DFT results

formula; space group; theory; remark; result
Cu2O3Sn; Imm2; r2SCAN + SOC; The undoped crystal's own electrons and holes change the coefficient by 10 μV/K or more up to 10²¹ per cm³ at 300 K, up to 10²¹ at 600 K and up to 10²¹ at 900 K, and the second set's often at heavier doping and lower temperature too. Those values, of which some even have their sign reversed, hang on the overlap, and on giving electrons and holes the same relaxation time. r2SCAN can close a real gap. HSE06 gives these bands no gap; "intrinsic σ/τ along c at 300 K 14 ×10¹⁸ per Ω m s; intrinsic σ/τ along c at 600 K 19 ×10¹⁸ per Ω m s; intrinsic σ/τ along c at 900 K 26 ×10¹⁸ per Ω m s"
Cs2S3; Cmc21; r2SCAN + SOC; "The undoped crystal's own electrons and holes change the coefficient by 10 μV/K or more up to 10¹⁸ per cm³ at 900 K, and the second set's often at heavier doping and lower temperature too. Those values hang on the gap, and on giving electrons and holes the same relaxation time. r2SCAN usually makes a gap too narrow. HSE06 gives these bands a gap of 2.41 eV; The holes are so heavy that they may hop rather than move in bands, which the calculation assumes"; relaxation-time-normalized electrical conductivity of the undoped crystal at 900 K 0.00053 ×10¹⁸ per Ω m s
As4HfNi4Ti2; Pm; r2SCAN + SOC; The undoped crystal's own electrons and holes change the coefficient by 10 μV/K or more up to 10²⁰ per cm³ at 300 K, up to 10²¹ at 600 K and up to 10²¹ at 900 K, and the second set's often at heavier doping and lower temperature too. Those values, of which some even have their sign reversed, hang on the overlap, and on giving electrons and holes the same relaxation time. r2SCAN can close a real gap. HSE06 gives these bands no gap; "relaxation-time-normalized electrical conductivity of the undoped crystal at 300 K 18 ×10¹⁸ per Ω m s; relaxation-time-normalized electrical conductivity of the undoped crystal at 600 K 22 ×10¹⁸ per Ω m s; relaxation-time-normalized electrical conductivity of the undoped crystal at 900 K 26 ×10¹⁸ per Ω m s"
Mo2Se4Te2W; P3m1; HSE06 + SOC; -; "relaxation-time-normalized electrical conductivity of the undoped crystal at 600 K 0.0094 ×10¹⁸ per Ω m s; relaxation-time-normalized electrical conductivity of the undoped crystal at 900 K 0.12 ×10¹⁸ per Ω m s"
full-Heusler AuBa2Sb; -; r2SCAN + SOC; The undoped crystal's own electrons and holes change the coefficient by 10 μV/K or more up to 10¹⁹ per cm³ at 900 K, and the second set's often at heavier doping and lower temperature too. Those values hang on the gap, and on giving electrons and holes the same relaxation time. r2SCAN usually makes a gap too narrow. HSE06 gives these bands a gap of 0.90 eV; "relaxation-time-normalized electrical conductivity of the undoped crystal at 600 K 0.0069 ×10¹⁸ per Ω m s; relaxation-time-normalized electrical conductivity of the undoped crystal at 900 K 0.18 ×10¹⁸ per Ω m s"
3R-MoS2; -; r2SCAN + SOC; The undoped crystal's own electrons and holes change the coefficient by 10 μV/K or more up to 10¹⁸ per cm³ at 900 K, and the second set's often at heavier doping and lower temperature too. Those values hang on the gap, and on giving electrons and holes the same relaxation time. r2SCAN usually makes a gap too narrow. HSE06 gives these bands a gap of 1.41 eV; "relaxation-time-normalized electrical conductivity of the undoped crystal at 600 K 0.00058 ×10¹⁸ per Ω m s; relaxation-time-normalized electrical conductivity of the undoped crystal at 900 K 0.027 ×10¹⁸ per Ω m s"
Ba2Ca3SrTe6; C2/m; HSE06 + SOC; -; "σ/τ (undoped, best-conducting axis, 900 K) 4.4e-05 ×10¹⁸ per Ω m s; second-largest principal value of intrinsic σ/τ at 900 K 4.3e-05 ×10¹⁸ per Ω m s; σ/τ (no doping, third principal direction, T = 900 K) 4.1e-05 ×10¹⁸ per Ω m s"
PbTe2; Pa-3; r2SCAN + SOC; The undoped crystal's own electrons and holes change the coefficient by 10 μV/K or more up to 10¹⁹ per cm³ at 300 K, up to 10¹⁹ at 600 K and up to 10²⁰ at 900 K, and the second set's often at heavier doping and lower temperature too. Those values hang on the gap, and on giving electrons and holes the same relaxation time. r2SCAN can close a real gap. HSE06 gives these bands no gap; "relaxation-time-normalized electrical conductivity of the undoped crystal at 300 K 0.65 ×10¹⁸ per Ω m s; relaxation-time-normalized electrical conductivity of the undoped crystal at 600 K 2.8 ×10¹⁸ per Ω m s; relaxation-time-normalized electrical conductivity of the undoped crystal at 900 K 5.9 ×10¹⁸ per Ω m s"
Se4TeZn5; R3m; r2SCAN + SOC; The undoped crystal's own electrons and holes change the coefficient by 10 μV/K or more up to 10¹⁸ per cm³ at 900 K, and the second set's often at heavier doping and lower temperature too. Those values hang on the gap, and on giving electrons and holes the same relaxation time. r2SCAN usually makes a gap too narrow. HSE06 gives these bands a gap of 1.17 eV; "relaxation-time-normalized electrical conductivity of the undoped crystal at 600 K 0.0026 ×10¹⁸ per Ω m s; relaxation-time-normalized electrical conductivity of the undoped crystal at 900 K 0.043 ×10¹⁸ per Ω m s"
AlInSb2; P-4m2; r2SCAN + SOC; The undoped crystal's own electrons and holes change the coefficient by 10 μV/K or more up to 10¹⁸ per cm³ at 900 K, and the second set's often at heavier doping and lower temperature too. Those values hang on the gap, and on giving electrons and holes the same relaxation time. r2SCAN usually makes a gap too narrow. HSE06 gives these bands a gap of 1.02 eV; "relaxation-time-normalized electrical conductivity of the undoped crystal at 600 K 0.0014 ×10¹⁸ per Ω m s; relaxation-time-normalized electrical conductivity of the undoped crystal at 900 K 0.041 ×10¹⁸ per Ω m s"
BiCaLaTe; R3m; r2SCAN + SOC; The undoped crystal's own electrons and holes change the coefficient by 10 μV/K or more up to 10¹⁹ per cm³ at 300 K, up to 10¹⁹ at 600 K and up to 10²⁰ at 900 K, and the second set's often at heavier doping and lower temperature too. Those values, of which some even have their sign reversed, hang on the gap, and on giving electrons and holes the same relaxation time. r2SCAN usually makes a gap too narrow. HSE06 gives these bands a gap of 0.14 eV; "intrinsic σ/τ along the a axis at 300 K 0.17 ×10¹⁸ per Ω m s; intrinsic σ/τ along the a axis at 600 K 1.5 ×10¹⁸ per Ω m s; intrinsic σ/τ along the a axis at 900 K 3.9 ×10¹⁸ per Ω m s; intrinsic σ/τ along c at 300 K 0.16 ×10¹⁸ per Ω m s; intrinsic σ/τ along c at 600 K 1.4 ×10¹⁸ per Ω m s; intrinsic σ/τ along c at 900 K 4.0 ×10¹⁸ per Ω m s"
LaNO2Ti; I2_12_12_1; r2SCAN + SOC; -; relaxation-time-normalized electrical conductivity of the undoped crystal at 900 K 0.00088 ×10¹⁸ per Ω m s
Ba3CaSr2Te6; C2/m; HSE06 + SOC; -; "σ/τ (undoped, best-conducting axis, 900 K) 3.3e-05 ×10¹⁸ per Ω m s; second-largest principal value of intrinsic σ/τ at 900 K 3.3e-05 ×10¹⁸ per Ω m s; σ/τ (no doping, third principal direction, T = 900 K) 3.3e-05 ×10¹⁸ per Ω m s"
Cu2GeTe3; Imm2; r2SCAN + SOC; The undoped crystal's own electrons and holes change the coefficient by 10 μV/K or more up to 10²¹ per cm³ at 300 K, up to 10²¹ at 600 K and up to 10²¹ at 900 K, and the second set's often at heavier doping and lower temperature too. Those values, of which some even have their sign reversed, hang on the overlap, and on giving electrons and holes the same relaxation time. r2SCAN can close a real gap; "intrinsic σ/τ along the a axis at 300 K 57 ×10¹⁸ per Ω m s; intrinsic σ/τ along the a axis at 600 K 63 ×10¹⁸ per Ω m s; intrinsic σ/τ along the a axis at 900 K 72 ×10¹⁸ per Ω m s; σb/τ (undoped, 300 K) 28 ×10¹⁸ per Ω m s; σb/τ (undoped, 600 K) 29 ×10¹⁸ per Ω m s; σb/τ (undoped, 900 K) 30 ×10¹⁸ per Ω m s"
MgCd3O4; Cmmm; r2SCAN + SOC; The undoped crystal's own electrons and holes change the coefficient by 10 μV/K or more up to 10¹⁸ per cm³ at 600 K and up to 10¹⁹ at 900 K, and the second set's often at heavier doping and lower temperature too. Those values, of which some even have their sign reversed, hang on the gap, and on giving electrons and holes the same relaxation time. r2SCAN usually makes a gap too narrow. HSE06 gives these bands a gap of 1.33 eV; "relaxation-time-normalized electrical conductivity of the undoped crystal at 300 K 0.00014 ×10¹⁸ per Ω m s; relaxation-time-normalized electrical conductivity of the undoped crystal at 600 K 0.065 ×10¹⁸ per Ω m s; relaxation-time-normalized electrical conductivity of the undoped crystal at 900 K 0.61 ×10¹⁸ per Ω m s"
Ca3GaN3; P6_3/m; r2SCAN + SOC; The undoped crystal's own electrons and holes change the coefficient by 10 μV/K or more up to 10¹⁸ per cm³ at 900 K, and the second set's often at heavier doping and lower temperature too. Those values hang on the gap, and on giving electrons and holes the same relaxation time. r2SCAN usually makes a gap too narrow. HSE06 gives these bands a gap of 1.86 eV; "intrinsic σ/τ along the a axis at 900 K 0.0044 ×10¹⁸ per Ω m s; intrinsic σ/τ along c at 900 K 0.0034 ×10¹⁸ per Ω m s"